First-principles data

diffusion of the pair of substitutional P and a vacancy on Si sites along the Σ5 (310)[001] symmetric tilt grain boundary in fluorite NiSi2 | r2SCAN (remark: not checked against measurements; a lower path may exist) | migration activation energy Ea,m parallel to [001] 1.84 eV | migration activation energy Ea,m parallel to [1-30] 2.16 eV | excess migration barrier over bulk for the easiest direction 0.37 eV | migration barrier in the easiest direction minus the bulk's, plus the segregation energy -0.38 eV
hexagonal Ta5N6 (No. 193), migration of the silicon interstitial | RPBE on r2SCAN geometries (remark: not checked against measurements; a lower path may be missing; may be a little too low, as the path may rely on the cell's periodic images) | Em in the (001) plane 3.00 eV | upper bound on the migration barrier for three-dimensional diffusion 7.70 eV | transition-state solution energy of Si, highest saddle, vs. elemental bulk Si 6.10 eV
hexagonal TaN (tantalum(III) nitride) (No. 189), migration of the ruthenium interstitial | RPBE on r2SCAN geometries (remark: not checked against measurements) | energy barrier for migration parallel to [001] 2.34 eV | 3D migration barrier 2.73 eV
substitutional Zn–V_Ru pair diffusion along the Σ3 (112)[1-10] symmetric tilt grain boundary in CsCl-type RuAl | PBEsol (remark: not checked against measurements; a path might leave an antisite behind) | migration activation energy Ea,m parallel to [11-1] 3.18 eV | excess migration barrier over bulk for the easiest direction 0.06 eV | migration barrier in the easiest direction minus the bulk's, plus the segregation energy -0.60 eV
orthorhombic IrSi (iridium monosilicide) (No. 62), migration of the tantalum interstitial, lattice parameters b < a < c | optB86b-vdW on r2SCAN geometries (remark: not checked against measurements) | energy barrier for migration parallel to [010] 1.53 eV | Em in the (100) plane 1.80 eV | 3D migration barrier 1.94 eV | transition-state solution energy of Ta, highest saddle, vs. elemental bulk Ta 3.51 eV | E_int − E_min, with E_int for the true interstitial and E_min for the lowest-energy form, on a host site 1.06 eV | activation energy for migration as a true interstitial, with no stop on a host atom's site 0.88 eV
diffusion of the interstitial H along the coincidence interface of RuAl(110) with Ti-terminated TiN(111), commensurate 13:21 interface supercell, rotated 11.3°, TiN strained 1.7%/-1.2% | RPBE (remark: the same calculation in r2SCAN missed its lab check; an idealized interface) | migration activation energy Ea,m parallel to [001] 0.64 eV | migration activation energy Ea,m parallel to [1-10] 0.64 eV | excess migration barrier over bulk for the easiest direction 0.44 eV | migration barrier in the easiest direction minus the bulk's, plus the segregation energy -0.16 eV
diffusion of the Al self-interstitial along the coincidence interface of RuAl(110) with Ti(0001), 10:18 surface cells in registry, relative rotation 5.3°, titanium strained by -2.2% and -4.2% | PBEsol (remark: the same calculation in r2SCAN missed its lab check; an idealized interface; metastable, as the host can rebuild around the defect; a path might leave an antisite behind; may depend on the cell's width) | migration activation energy Ea,m parallel to [001] 2.70 eV | migration activation energy Ea,m parallel to [1-10] 2.70 eV
cubic CoSi2 (cobalt disilicide) (No. 225), chromium diffusion via vacancies, occupying the Co lattice site, associated with a missing Co atom | RPBE on r2SCAN geometries (remark: not checked against measurements; an upper bound; activation energies built on it missed their lab check) | 3D migration barrier 2.29 eV | highest saddle-point energy for solute jumps, relative to the most stable solute–vacancy pair 1.98 eV